* ScAlCO(01-12) (R-3m)/ZnO(10-10) (P63mc): r2SCAN+rVV10 with HSE06 band edges valence offset (film less substrate) 2.60 eV, conduction offset (film less substrate) 1.25 eV
* Fm-3m ThO2(111) on Fd-3m Si(111): r2SCAN+rVV10 with HSE06 band edges valence offset (film less substrate) -4.16 eV, conduction offset (film less substrate) 0.754 eV
* ScVO4(101) (I41/amd)/ZnS(110) (F-43m): r2SCAN+rVV10 with HSE06 band edges valence offset (film less substrate) -1.81 eV, conduction offset (film less substrate) -1.07 eV
* Ca3V2O8(201) (C2/m)/CuInS2(103) (I-42d): r2SCAN+rVV10 with HSE06 band edges valence offset (film less substrate) -2.84 eV, conduction offset (film less substrate) 0.969 eV
* DyNiSb(110) (F-43m)/Mg2Ge(110) (Fm-3m): r2SCAN+rVV10 with HSE06 band edges (remark: 4f levels left out) valence offset (film less substrate) 0.208 eV, conduction offset (film less substrate) 0.219 eV
* HfO2(100) (P42/nmc)/CdCN2(01-12) (R-3m): r2SCAN+rVV10 with HSE06 band edges valence offset (film less substrate) -1.46 eV, conduction offset (film less substrate) 1.25 eV
* GeSe(100) (Pnma)/Ga2O3(10-11) (R-3c): r2SCAN+rVV10 with HSE06 band edges valence offset (film less substrate) 3.68 eV, conduction offset (film less substrate) 0.373 eV
* F-43m ZnTe(110) on P42/nmc ZrO2(001), fit 2: r2SCAN+rVV10 with HSE06 band edges valence offset (film less substrate) 3.59 eV, conduction offset (film less substrate) -0.0691 eV
* K2MgH4(001) (I4/mmm)/BaSnO3(110) (Pm-3m), fit 2: r2SCAN+rVV10 with HSE06 band edges valence offset (film less substrate) 2.36 eV, conduction offset (film less substrate) 4.38 eV
* InGaAs2(112) (P-4m2) [zincblende (110)]/MgAl2O4(100) (Fd-3m), fit 4: r2SCAN+rVV10 with HSE06 band edges valence offset (film less substrate) 2.63 eV, conduction offset (film less substrate) -4.08 eV
* P42/ncm AuBr(001) on P63mc CdBr2(0001): r2SCAN+rVV10 with HSE06 band edges valence offset (film less substrate) 1.99 eV, conduction offset (film less substrate) 0.607 eV
* Sr2TiO4(001) (I4/mmm)/Li3NbO4(100) (I-43m): r2SCAN+rVV10 with HSE06 band edges valence offset (film less substrate) 0.595 eV, conduction offset (film less substrate) -1.35 eV
* PrNbO4(110) (C2/c)/KCuO2(110) (Cmcm): r2SCAN+rVV10 with HSE06 band edges (remark: 4f levels left out) valence offset (film less substrate) 0.593 eV, conduction offset (film less substrate) 2.89 eV
* LaN(100) (Fm-3m)/CuInS2(110) (I-42d): r2SCAN+rVV10 with HSE06 band edges valence offset (film less substrate) -0.308 eV, conduction offset (film less substrate) -0.855 eV
* ZrO2(110) (Fm-3m)/KI(110) (Fm-3m), fit 4: r2SCAN+rVV10 with HSE06 band edges valence offset (film less substrate) -0.656 eV, conduction offset (film less substrate) -0.372 eV
* SrGeO3(11-1) (C2/c)/BaTe2(101) (I4/mcm): r2SCAN+rVV10 with HSE06 band edges valence offset (film less substrate) -3.65 eV, conduction offset (film less substrate) 0.540 eV
* Cu2ZnSiS4(010) (Pmn21)/InSe(0001) (R3m): r2SCAN+rVV10 with HSE06 band edges valence offset (film less substrate) -0.106 eV, conduction offset (film less substrate) 1.47 eV
* PrN(100) (Fm-3m)/MgO(100) (Fm-3m): r2SCAN+rVV10 with HSE06 band edges (remark: 4f levels left out) valence offset (film less substrate) 2.70 eV, conduction offset (film less substrate) -3.57 eV
* LaAlO3(10-14) (R-3c)/Sc4C3(110) (I-43d), fit 3: r2SCAN+rVV10 with HSE06 band edges valence offset (film less substrate) -4.17 eV, conduction offset (film less substrate) 0.108 eV
* R3m GeTe(11-20) on Fd-3m Ca2Nb2O7(110): r2SCAN+rVV10 with HSE06 band edges valence offset (film less substrate) 2.51 eV, conduction offset (film less substrate) 0.293 eV
* Cu2O(110) (Pn-3m)/SiC(110) (F-43m): r2SCAN+rVV10 with HSE06 band edges valence offset (film less substrate) 0.665 eV, conduction offset (film less substrate) 0.393 eV
* Fm-3m LuN(100) on C2/c BiVO4(010): r2SCAN+rVV10 with HSE06 band edges valence offset (film less substrate) 2.88 eV, conduction offset (film less substrate) 0.804 eV
* GeTe(111) (Fm-3m)/CaZn2P2(0001) (P-3m1): r2SCAN+rVV10 with HSE06 band edges valence offset (film less substrate) 0.113 eV, conduction offset (film less substrate) -1.10 eV
* ZnSe(110) (F-43m)/PbTiO3(210) (P4mm), fit 3: r2SCAN+rVV10 with HSE06 band edges valence offset (film less substrate) 0.816 eV, conduction offset (film less substrate) 0.300 eV